Computed values

When interstitial Cr in 2H-MoSe2 in P63/mmc is calculated with DD-RSH-CAM, the d_min(Cr–Se), q = +2 is 2.55 Å, the d_min(Cr–Se), q = +1 is 2.59 Å and the d_min(Cr–Se), q = 0 is 2.59 Å.
When Cr_Mg in cubic MgZn3Se4 in P-43m (ordered phase of the alloy) is calculated with HSE06 hybrid DFT, the d_min(Cr–Se), q = +1 is 2.43 Å, the displacement of Cr from the lattice site in charge state +1 is 0.12 Å, the d_min(Cr–Se), q = 0 is 2.51 Å, the displacement of Cr from the lattice site in charge state 0 is 0.01 Å, the d_min(Cr–Se), q = -1 is 2.55 Å and the displacement of Cr from the lattice site in charge state -1 is 0.01 Å.